First-principles data

HSE gives the Y-La pair (YAl–LaAl) in corundum (Al2O3) (charge +2, spin 1, about C1 symmetry, nucleus: Y with 9 O at 2.03 to 2.83 Å, part of the defect, 6.12 Å from the atom with the most spin) (remark: the isotropic part lacks core polarization) a ⁸⁹Y isotropic hyperfine coupling constant of 3.19 MHz and an A_dip(⁸⁹Y) (A∥ = A_iso + 2A_dip) of -0.18 MHz.
PBEsol on HSE06 geometries predicts that the Y-Sr pair (YLa–SrLa) in hexagonal La2O3 (charge 0, spin 1/2, about C1 symmetry, nucleus: Y with 6 O at 2.21 to 2.47 Å, part of the defect, 2.42 Å from the atom with the most spin) (remark: a lower, rearranged state exists; the isotropic part lacks core polarization) has a ⁸⁹Y isotropic hyperfine coupling constant of 7.10 MHz and an A_dip(⁸⁹Y) (A∥ = A_iso + 2A_dip) of 0.21 MHz.